{"formula": "NaLi3Se2", "sg": "P-4m2", "xc": "DFT-LDA", "remark": "without LO-TO splitting", "highest optical phonon frequency at Γ [cm-1]": 414}
{"formula": "ZrVN", "sg": "P3m1", "xc": "DFT (PBEsol)", "basal-plane ρλ [10⁻¹⁶ Ω m²]": 27.01, "product of resistivity and electron mean free path along the c direction [10⁻¹⁶ Ω m²]": 21.02, "Voigt-Reuss-Hill Poisson ratio ν_VRH": 0.315, "polycrystalline longitudinal elastic wave velocity vl [km s⁻¹]": 6.829, "aggregate shear-wave velocity VS [km s⁻¹]": 3.549, "θD from the mean sound velocity [K]": 502.6}